| Crystal | Case | Functional | Remark | Result |
|---|---|---|---|---|
| Ge(001) surface with a 2×1 surface unit cell and Cl termination | reaction GeCl2(g) + Cl* → GeCl3* (insertion in a surface bond) at a surface Ge atom, 2.56 nm² surface cell | HSE06-D3(BJ)//r2SCAN+rVV10 | not checked against measurements | adsorption energy before reaction (negative if bound) -0.44 eV; reaction energy (from the separated reactants to the product) -0.98 eV |
| α-cristobalite SiO2(101) with 4.9 single silanols per nm² | reaction In-O-H* + SiMe3(NMe2) → In-O-SiMe3* + HNMe2 (next cycle's ligand exchange; following O-H* + InMe3 → O-InMe2* + CH4 and then O-InMe2* + H2O → O-InMe(OH)* + CH4 and then O-InMe(OH)* + H2O → O-In(OH)2* + CH4; the grafted In is bonded to one O and one OH of the surface), 1.63 nm² cell | RPBE//r2SCAN+rVV10 | not checked against measurements; the starting surface has a lower form | adsorption energy before reaction (negative if bound) 0.16 eV; reaction energy (from the separated reactants to the separated products) -0.61 eV; reaction energy (from the separated reactants to the separated products, at the best site found) -0.50 eV; reaction energy (from the separated reactants to the adsorbed products, before desorption) -0.88 eV; desorption energy of the gaseous product 0.27 eV |
| pristine amorphous HfO2 surface | ligand transfer O* + BBr3 → O-BBr2* + Br*, which hands Br to a top Hf atom (originally bonded to 5 O), 1.19 nm² surface cell | RPBE//r2SCAN+rVV10 | not checked against measurements; one patch of a glass that a learned potential made | adsorption energy before reaction (negative if bound) -0.80 eV; reaction energy (from the separated reactants to the product) -2.03 eV |
| β-Si3N4(0001) with 6.0 NH2 and 6.0 NH per nm² | reaction N-H* + SiHCl3 → N-SiHCl2* + HCl (first ligand exchange), 1.50 nm² cell | HSE06-D3(BJ)//r2SCAN+rVV10 | not checked against measurements | adsorption energy before reaction (negative if bound) -0.73 eV |
| (110) facet of MgF2 | ligand transfer F* + SOCl2 → Cl* + SOFCl, which hands Cl to a top Mg atom (originally bonded to 5 F), 1.58 nm² surface cell | ωB97M-V//r2SCAN+rVV10 | not checked against measurements | adsorption energy before reaction (negative if bound) -1.15 eV; reaction energy (from the separated reactants to the adsorbed products, before desorption) -0.14 eV; reaction energy (from the separated reactants to the separated products, in the surface's lowest form found) 0.66 eV |
| otherwise clean GaN(10-10) | reaction H2(g) + Cl* → H* + HCl(g) (exchange with a surface group; the molecule's H atom bonds to the surface group's Cl atom, and the rest of the molecule stays on the surface) at a surface Ga atom, a neighbouring N bears H, 1.32 nm² cell | ωB97M-V//r2SCAN+rVV10 | not checked against measurements | adsorption energy before reaction (negative if bound) -0.21 eV; reaction energy (from the separated reactants to the separated products) 1.20 eV |
| anatase TiO2(001) surface hydroxylated with 4.7 singly coordinated (terminal) OH per nm² | reaction O-H* + Si2Cl6 → O-Si(SiCl3)Cl2* + HCl (first ligand exchange; SiCl3 = trichlorosilyl), 1.28 nm² surface cell | RPBE//r2SCAN+rVV10 | not checked against measurements; a more strongly bound state lies off this path | adsorption energy before reaction (negative if bound) 0.48 eV |
| clean GaAs(110) surface | reaction PH3(g) → PH2* + H* (dissociative adsorption; PH2 goes to the Al atom and H to the As atom) at two bonded surface atoms (bare Al and bare As), 1.35 nm² surface cell | rev-vdW-DF2//r2SCAN+rVV10 | not checked against measurements | adsorption energy before reaction (negative if bound) -0.84 eV; reaction energy (from the separated reactants to the product) -0.59 eV |
| F/Si(100)-(2×1) with F-Si-Si-F dimers | etch step (*Si)2(*SiF)Si• + SF4(g) → (*Si)2(*SiF)SiF + SF3(g) (the dangling bond taking F from SF4), 1.18 nm² surface cell | rev-vdW-DF2//r2SCAN+rVV10 | not checked against measurements | adsorption energy before reaction (negative if bound) -0.40 eV; reaction energy (from the separated reactants to the adsorbed products, before desorption) -1.76 eV |
| 5-coordinated surface site of GaF3 (01-12) | ligand transfer F* + AlCl(CH3)2 → Cl* + AlF(CH3)2, which hands Cl to a top Ga atom (originally bonded to 5 F; already with 2 Cl in place of as many F), 2.01 nm² surface cell | rev-vdW-DF2//r2SCAN+rVV10 | not checked against measurements | adsorption energy before reaction (negative if bound) -2.01 eV |
| AlAs (001) (clean, c(4x4) beta reconstruction) | reaction Ga(C2H5)3(g) → Ga(C2H5)2* + C2H5* (dissociative adsorption) at the two atoms of one dimer (bare As and bare As), central member of a block of dimers, supercell area 1.28 nm² | r2SCAN+rVV10 | not checked against measurements | adsorption energy before reaction (negative if bound) -0.82 eV; reaction energy (from the separated reactants to the product, at the best site found) -1.67 eV |
| HfF4 (amorphous) | ligand transfer F* + Ga(CH3)3 → CH3* + GaF(CH3)2, which hands CH3 to a top Hf atom (originally bonded to 6 F), 1.39 nm² surface cell | r2SCAN+rVV10 | not checked against measurements; one site of one small amorphous model | adsorption energy before reaction (negative if bound) -0.97 eV; reaction energy (from the separated reactants to the separated products) 0.98 eV; reaction energy (from the separated reactants to the adsorbed products, before desorption) -0.96 eV; desorption energy of the gaseous product 1.94 eV |